DFT results

We ran r2SCAN on BiGd9O15 (P-1) and found that its volume is 15.0 Å³ per atom.
When VIrSr2O6(121) surface (I4/m) is calculated with r2SCAN+U (remark: may be polar), the surface energy is 1.28 J/m².
When the (100) surface of CuPtO2 (Pmmm) is calculated with RPBE, the adsorption energy of CO by RPBE is -0.42 eV, the adsorption energy of COOH by RPBE is -0.34 eV and the adsorption energy of CO less that of COOH by RPBE is -0.08 eV.
When GaTl2Cl9 (C222_1) is calculated with r2SCAN, the density is 3.48 g/cm³, the energy above competing phases is 15 meV/atom and the cohesive energy is 2.57 eV/atom.
When Ga15Sn8IrO40 (Pm) is calculated with r2SCANh, the volume is 11.8 Å³ per atom.
When AgRhGd2 (P4/mmm) is calculated with r2SCAN, the shear modulus is 24 GPa and the Young's modulus is 65 GPa.
When PtZn30Te24S5 (C2) is calculated with HSEsol, the theoretical band gap is 1.46 eV.
We ran r2SCAN+rVV10 on HgLi2Cl4 (Imma) and found that its energy of formation is -1.55 eV per atom.
When Cs3BiS4 (Pnma) is calculated with r2SCAN, the bulk modulus is 14 GPa.
When AuPd2Lu5 (P4/ncc) is calculated with r2SCAN, the bulk modulus is 79 GPa.
We ran HSE06 on ordered Mg0.75Zn0.25Te (I-42m) and found that its energy of formation is -0.93 eV per atom.
When CoFeP2(10-1) surface (P2_1/m) (spin-paired calculation) is calculated with r2SCAN, the work function is 5.30 eV.